First-principles data

HSE06 on r2SCAN+rVV10 geometries run on antiparallel-stacked CdI2 bilayer in the AbC AcB configuration, site letters run upward through the stack, cations lowercase and anions uppercase (remark: not checked against measurements) finished: mean on-site electrostatic potential of the top layer with respect to that of the bottom layer = 4.0 mV
HSE06 hybrid DFT run on wurtzite aluminum nitride, Ti_Al–O_N, charge 0, spin 1, about Cs symmetry, nucleus: Ti with 3 N at 2.06 to 2.14 Å and 1 O at 2.16 Å, part of the defect and with the most spin (remark: not checked against measurements) finished: ⁴⁷Ti quadrupolar coupling constant = -11.4 MHz, η = 0.84
r2SCAN on HSE06 geometries run on HfSiO4 in I41/amd, P on Si's site next to Si on Hf's site, charge 0, spin 1/2, about C1 symmetry, nucleus: O with 1 Si at 1.59 Å and 1 Hf at 2.07 Å, 2.33 Å from the atom with the most spin (remark: in a test radical the isotropic part was over 25% off the all-electron value) finished: Fermi contact hyperfine coupling a_iso of ¹⁷O = -23.4 MHz, uniaxial hyperfine constant b of the oxygen-17 nucleus (A∥ = a + 2b) = -4.55 MHz
ωB97M-V//r2SCAN+rVV10 run on six-coordinated surface site of ScF3(100), reaction Sc* + 3 F* + 3 Si(CH3)3(OCH3)(g) → Sc vacancy + Sc(OCH3)3(g) + 3 SiF(CH3)3(g) at a top Sc atom (originally bonded to 6 F), surface unit cell of 1.62 nm² (remark: r2SCAN+rVV10 missed its lab check on which materials etch; includes a rearrangement of the surface; the vacancy's form may be peculiar to r2SCAN+rVV10) finished: ΔE_overall per atom removed = 4.64 eV
DD-PBE0 on HSE06 geometries run on HZO in Pc, No. 7, Y_Hf–Ti_Hf, polar orthorhombic phase, Hf and Zr in alternate (001) planes, charge 0, spin 1/2, about C1 symmetry, nucleus: Ti with 7 O at 1.87 to 2.35 Å, part of the defect, 2.14 Å from the atom with the most spin (remark: transition-metal guests' couplings missed their lab check; a lower, rearranged state exists; much of the isotropic part may be the PAW potential's error; the orbital term is left out, and may be large) finished: isotropic part of the ⁴⁷Ti hyperfine tensor = 3.29 MHz
r2SCAN meta-GGA run on amorphous oxide of In and Ga in the atomic ratio 1:2, O atom (bonded to 2 In and 2 Ga; 3.03 Å from the defect) at interstitial H (charge -1; as H on metal; nearest metals Ga at 1.6 Å, In at 2.1 Å, Ga at 2.8 Å, Ga at 2.8 Å and Ga at 2.8 Å) (remark: not checked against measurements; a learned potential made the glass; usually not the lowest form at this charge; without the cell's charged background, about 0.2 eV higher per unit of positive charge; with the core hole its sign may differ) finished: initial-state contribution to the O 1s binding energy shift from the average over O atoms in the defect-free film = -0.45 eV, change in the atom's initial-state O 1s binding energy on introducing the defect = 0.11 eV
harmonic transition-state theory on optB88-vdW//rev-vdW-DF2 run on reaction SiH4* → SiH3* + H* on Si-terminated IrSi(011) (axes b < a < c) precovered with 2.5 CH2CHCH2 per nm², 1.57 nm² surface supercell (remark: the same calculation in rev-vdW-DF2 missed its lab check on clean surfaces' barriers; any barrier to entering the layer is left out) finished: log10 γ (reaction probability per gas-phase collision with the surface, no blocking by the layer, 300 °C) = -1.9
harmonic transition-state theory on RPBE//rev-vdW-DF2 run on the reaction CH3C(CH2)C(CH3)CH3* → dmbd* + H* on Al/Ru-terminated RuAl(110), dmbd: 2,3-dimethylbutadiene finished: log10 of the forward rate constant in s⁻¹ at 200 °C = 11.3, log10 of the forward rate constant in s⁻¹ at 300 °C = 11.5, log10 of the forward rate constant in s⁻¹ at 400 °C = 11.6, lg(k_rev/s⁻¹) at 300 °C, site-normalised, unit coverages = 7.4
r2SCAN+rVV10 run on a-HfO2 (6.7 F/nm²), In atom (bonded to 3 C, and to O of the surface) of intact adsorbed InMe3, adsorbed at an areal density of 0.84/nm² (remark: one small patch, and a learned potential made the glass; the surface is metastable, as it has a lower form) finished: d_min(In–C) = 2.14 angstrom, largest bonded In–C distance = 2.26 angstrom, adsorbate–surface In–O bond length = 2.35 angstrom, height relative to the topmost heavy atom of the surface before adsorption = -0.9 angstrom
rev-vdW-DF2 run on α-cristobalite SiO2(101) with 4.9 single silanols per nm², band of the Si-O stretch of O bonded to Hf and Si (mixed with the Hf-O stretch of O bonded to Hf and Si; one mode per cell) at the reacting site after the step O-HfCl3* + H2O2 → O-HfCl2(OOH)* + HCl (earlier: HfCl4 binds at O-H and loses Cl as HCl), 1.6 nm² cell (remark: such values missed their lab check in r2SCAN+rVV10; the product may have lower forms) finished: harm. freq. = 987 1/cm
HSE06 hybrid DFT run on wurtzite GaN in P63mc, Cd on Ga's site next to Mn on Ga's site, charge -1, spin 2, about Cs symmetry, nucleus: Ga with 4 N at 1.90 to 1.96 Å, 3.2 Å from the atom with the most spin, mean of 2 alike (remark: the isotropic part lacks core polarization) finished: ⁶⁹Ga principal hyperfine coupling constant (smallest in magnitude) = 22.2 MHz, middle principal value of A(⁶⁹Ga) by magnitude = 22.7 MHz, largest-magnitude principal value of the ⁶⁹Ga hyperfine tensor = 27.1 MHz
PBEsol on rescaled r2SCAN geometries run on orthorhombic zirconium disilicide in Cmcm, No. 63, freestanding [001]-oriented nanowire, 0.93 nm in diameter,, 15-atom Zr5Si10 repeat unit (remark: partly reconstructed from the ideal cut) finished: maximum atomic magnetic moment = 0.32 Bohr magnetons, minimum atomic magnetic moment m_min (negative when opposite to the largest moment) = -0.01 Bohr magnetons, summed site magnetic moments Σm_i per 15-atom cell = 0.37 Bohr magnetons